At the DFT (r2SCAN) level, a Si dangling bond (backed by two Si and one Ge, a model of the Pb1 centre) near the interface of SiO2 on Si0.75Ge0.25(001) coherently strained to Si (1.0 Å into the Si0.75Ge0.25 from interface 1, total charge -1, reaction: Si-H + H in a bond of the channel → bare Si + H2) (remark: one path at one site in one model; the bonds that change differ from those named; the products have a lower arrangement; the same calculation in HSE06 missed its lab check) shows an energy of the final state relative to the neutral dangling bond alone, H2 in the gas and an electron at the conduction edge of Si0.75Ge0.25 of 0.14 eV.